Within GW (G0W0@HSE06), As₂LaNa₃ (P3̄m1) is found to have a computed smallest valence-to-conduction band gap at the same k-point of 2.262 eV.